At the r2SCAN+rVV10 with HSE06 band edges level, a Sn-on-Sr antisite in SnSr2S4 (#40) (at (0.25, 0.19, 0.46) on the 4b Wyckoff position) (remark: further charges may be stable) shows an emission width at 300 K (electron capture at charge +1) of 0.46 eV.

According to r2SCAN+rVV10, CdMgTe2 (001) (#122) (outermost layer Cd (out of MgCd), subsurface 2 Te, from the bulk band edges) has an ionization potential of 5.70 eV.